Crystal & Symmetry & measured & Method & Remark & Result \\
\hline
Ti$_6$Ga$_2$O & Fm$\bar{3}$m & - & r2SCAN meta-GGA & - & lattice thermal conductivity along the most conductive direction at 300 K (BTE, r2SCAN) 12.89 W/(m K); r2SCAN isotope effect P = (κ$_{pure}$ − κ$_{nat}$)/κ$_{nat}$ on the lattice thermal conductivity at 300 K 3.58 % \\
PrNi & Cmcm & - & r2SCAN, quasi-harmonic to first order & - & r2SCAN-calculated average linear thermal expansivity at T = 300 K 13.97 ppm/°C; linear thermal expansivity α averaged from 300 K to 1000 K using the r2SCAN meta-GGA 14.5 ppm/°C; r2SCAN-calculated mean Grüneisen constant at 300 K 1.29; constant-volume thermal pressure coefficient at 300 K from the r2SCAN functional 2.40 MPa/K \\
La3Bi2Te & Immm & - & phonons alone in PBEsol, at 300 K, with spin-orbit coupling & - & ρ$_{ph}$(300 K) with SOC 29.41 μΩ-cm; conduction-electron mean free path at 300 K with spin-orbit effects included 9.8 nm \\
SrAg$_2$SiS$_4$ & I$\bar{4}$2m & density = 4.379 g/cm³ (tetragonal, X-ray density) & r2SCAN meta-GGA & - & calculated density 4.35 g cm⁻³; formation energy with respect to competing phases -13 meV atom⁻¹; cohesive energy per atom 4.01 eV/atom \\
Sc$_2$HgN & P6$_3$/mmc & - & r2SCAN meta-GGA & - & mean atomic volume 17 A^3/atom \\
orthorhombic gadolinium orthochromite & - & - & r2SCAN meta-GGA & - & formation enthalpy -3.2 eV/atom \\
niobium monoarsenide (NbAs) & I4$_1$md & - & r2SCAN, intrinsic part, bands filled at 300 K & - & SHC for spin along the spin-current direction (r2SCAN) 30 ħ/e S/cm; intrinsic spin Hall conductivity calculated with r²SCAN -154 ħ/e S/cm \\
Zr$_3$SiO$_8$ & I$\bar{4}$2m & - & the Bethe-Salpeter equation for an X-ray absorption spectrum (on r2SCAN's bands) & at one of O's 2 sites & X-ray absorption cross section at the first maximum of the oxygen K edge from the Bethe–Salpeter equation 1.37 Mb \\
Sn$_2$Te$_3$ & R$\bar{3}$m & - & HSE06+D3 & - & magnetic moment per atom 0.0 Bohr magnetons per atom \\
In$_4$S & I4/m & - & r2SCAN+rVV10, with independent particles & - & Im(ñ) of the film at 193 nm 1.94; Re(ñ) of the film at 193 nm 0.58 \\
LaY2Mg2 & Cmcm & - & r2SCAN meta-GGA & - & formation enthalpy -0.1 eV/atom \\
ordered Hg$_{0.5}$Cd$_{0.5}$O & C2/m & - & HSE06 with spin-orbit coupling where it matters, averaged at 300 K, over all directions & - & ⟨m$_h$*⟩ (HSE06) 1.26 mₑ \\